Task: estimate the GGA-PBEsol result for the (100) face of SrLaSi4 in I-4m2, No. 119 (t_film = 6.6 Å).
Answer: N(E) within ~0.2 eV of E_F 0.468 states/eV per atom

Q: What does r2SCAN meta-GGA give for the (11-20) face of BaSrRhGe in R3m, No. 160 (t_film = 8.6 Å)?
A: The N(E) within ~0.2 eV of E_F is 0.647 states/eV per atom.

Task: estimate the GGA-PBEsol result for the (10-11) face of Ni in R-3m, No. 166 (t_film = 10.5 Å).
Answer: N(E) within ~0.2 eV of E_F 1.808 states/eV per atom, spin polarisation in the vicinity of the Fermi level -81.56 % and max. atomic spin moment m_s 0.725 μ_B

Q: What does HSE06 hybrid DFT give for the (110) face of LaNb2O6 in C2/m, No. 12 (t_film = 11.0 Å)?
A: The N(E) within ~0.2 eV of E_F is 0.186 states/eV per atom.

Q: What does GGA-PBEsol give for the (110) face of TaTcIrAl in F-43m, No. 216 (t_film = 8.7 Å)?
A: The N(E) within ~0.2 eV of E_F is 0.575 states/eV per atom.

Task: estimate the r²SCAN+rVV10 result for the (110) face of Hf2TaNi in P4/mmm, No. 123 (t_film = 11.0 Å).
Answer: N(E) within ~0.2 eV of E_F 0.918 states/eV per atom

Q: What does HSE06 hybrid DFT give for Sc2Rh4Pt2B in I4/mmm?
A: The N(E) within ~0.2 eV of E_F is 0.577 states/eV per atom.

Q: What does r2SCAN meta-GGA give for Ti6Bi2P in P-62m, No. 189?
A: The N(E) within ~0.2 eV of E_F is 0.870 states/eV per atom.

Q: What does GGA-PBEsol give for a (100) film of FeIrB (about 8 Å thick (on the ordered crystal's own axes), with Co for the outermost Fe)?
A: The N(E) within ~0.2 eV of E_F is 0.658 states/eV per atom, the spin polarisation in the vicinity of the Fermi level is -40.02 % and the max. atomic spin moment m_s is 2.454 μ_B.

Task: estimate the HSE06 hybrid DFT result for the (010) face of CaMg3Zn in P21/m, No. 11 (t_film = 6.4 Å) (remark: doubtful).
Answer: N(E) within ~0.2 eV of E_F 0.451 states/eV per atom

Task: estimate the DFT-LDA result for the (100) face of CoAl3 in P42/mnm, No. 136 (t_film = 12.4 Å).
Answer: N(E) within ~0.2 eV of E_F 0.489 states/eV per atom

Q: What does HSE06 hybrid DFT give for YHg3 in P63/mmc, No. 194?
A: The N(E) within ~0.2 eV of E_F is 0.387 states/eV per atom.

Q: What does r²SCAN+D3(BJ) give for the (100) face of Au4In in I4/m, No. 87 (t_film = 13.2 Å)?
A: The N(E) within ~0.2 eV of E_F is 0.261 states/eV per atom.

Task: estimate the HSE06 hybrid DFT result for Y2IrGe in P21/m.
Answer: N(E) within ~0.2 eV of E_F 0.612 states/eV per atom

Task: estimate the HSEsol result for the (100) surface of CaPdAgSi2 in I-4m2 (10.5 Å film).
Answer: N(E) within ~0.2 eV of E_F 0.407 states/eV per atom

Task: estimate the r2SCAN meta-GGA result for the (0001) face of Pd2SnSe3 in P-3m1, No. 164 (t_film = 5.0 Å).
Answer: N(E) within ~0.2 eV of E_F 0.688 states/eV per atom

Q: What does HSE06 hybrid DFT give for a film with its surfaces parallel to the (001) planes of NdTe (about 10 Å thick, with manganese in place of the outermost neodymium) (remark: doubtful)?
A: The N(E) within ~0.2 eV of E_F is 0.320 states/eV per atom.

Task: estimate the HSE03 result for the (110) face of Ni4AgAl5 in P4/mmm, No. 123 (t_film = 6.1 Å).
Answer: N(E) within ~0.2 eV of E_F 0.357 states/eV per atom

Q: What does GGA-PBEsol give for the (10-10) face of Ti3N in R-3c, No. 167 (t_film = 7.3 Å)?
A: The N(E) within ~0.2 eV of E_F is 0.956 states/eV per atom.

Task: estimate the HSE06 hybrid DFT result for orthorhombic RuB2.
Answer: N(E) within ~0.2 eV of E_F 0.124 states/eV per atom

Q: What does GGA-PBEsol give for the (001) face of Au6Ag5Cu in Immm, No. 71 (t_film = 18.2 Å)?
A: The N(E) within ~0.2 eV of E_F is 0.308 states/eV per atom.

Q: What does HSE06 hybrid DFT give for the (010) face of UReB4 in Cmmm, No. 65 (t_film = 4.6 Å)?
A: The N(E) within ~0.2 eV of E_F is 0.329 states/eV per atom.

Task: estimate the GGA-PBEsol result for the (110) face of Ti3VCo4 in P4/mmm, No. 123 (t_film = 10.4 Å).
Answer: N(E) within ~0.2 eV of E_F 1.032 states/eV per atom, spin polarisation in the vicinity of the Fermi level 27.10 % and max. atomic spin moment m_s 1.013 μ_B

Task: estimate the r²SCAN+D3(BJ) result for a freestanding sheet of NbMoS2Se2 in Cm, No. 8 (2 ML).
Answer: N(E) within ~0.2 eV of E_F 0.503 states/eV per atom